Calculated properties

1. RhIr$_7$ (Fm$\bar{3}$m, No. 225): LDA theoretical bandgap 0.00 eV
2. InPt$_2$Te$_3$ (P$\bar{3}$m1, No. 164): HSE06 theoretical bandgap 0.00 eV